CaSnSe₂ (space group R3̄m)
functional: DD-r2SCANH with spin-orbit coupling
DD-r2SCANH minimum direct gap minus fundamental gap: 0.00 eV

NaLiZnO₂ (space group P3m1)
functional: DD-r2SCANH with spin-orbit coupling
DD-r2SCANH minimum direct gap minus fundamental gap: 0.00 eV

YAgS₂ (space group P4̄2₁m)
functional: DD-r2SCANH with spin-orbit coupling
DD-r2SCANH minimum direct gap minus fundamental gap: 0.00 eV

TlAu(CN)₄ (space group C2/m)
functional: DD-r2SCANH with spin-orbit coupling
DD-r2SCANH minimum direct gap minus fundamental gap: 0.22 eV